Simulation summary

rhombohedral zinc hexafluorosilicate (space group #148) / DFT-r2SCAN / dimensionless Fröhlich coupling strength for electrons 3.50 / electron-polaron binding energy Eb 227 meV / electron-polaron mass m_pol 1.2 m_0 / αh 10.3 / average LO phonon energy 62 meV
Ga2P3O9F3 (space group P63/m) / DFT-r2SCAN / dimensionless Fröhlich coupling strength for electrons 2.54 / electron-polaron binding energy Eb 179 meV / electron-polaron mass m_pol 0.92 m_0 / αh 14.5 / average LO phonon energy 68 meV
monoclinic Pb2NbO8Se2Cl (space group #4) / DFT-r2SCAN / dimensionless Fröhlich coupling strength for electrons 6.81 / αh 8.10 / average LO phonon energy 43 meV
MgScInS4 (space group Imma) / DFT-r2SCAN / dimensionless Fröhlich coupling strength for electrons 0.805 / electron-polaron binding energy Eb 34 meV / electron-polaron mass m_pol 0.28 m_0 / average LO phonon energy 41 meV
rhombohedral Sr3InB3O9 (space group #148) / DFT-r2SCAN / dimensionless Fröhlich coupling strength for electrons 2.95 / electron-polaron binding energy Eb 164 meV / electron-polaron mass m_pol 1.1 m_0 / αh 15.5 / average LO phonon energy 53 meV
strontianite (SrCO3) (space group Pnma) / DFT-r2SCAN / dimensionless Fröhlich coupling strength for electrons 4.23 / electron-polaron binding energy Eb 215 meV / electron-polaron mass m_pol 2.8 m_0 / αh 7.05 / average LO phonon energy 48 meV
niobium iron antimonide half-Heusler / DFT-r2SCAN / dimensionless Fröhlich coupling strength for electrons 0.216 / electron-polaron binding energy Eb 9.5 meV / electron-polaron mass m_pol 0.35 m_0 / αh 0.364 / polaron binding energy Ep (holes) 16 meV / polaron mass for holes 1.1 m_0
α-zinc borate phosphate / DFT-r2SCAN / dimensionless Fröhlich coupling strength for electrons 2.48 / electron-polaron binding energy Eb 142 meV / electron-polaron mass m_pol 0.73 m_0 / average LO phonon energy 55 meV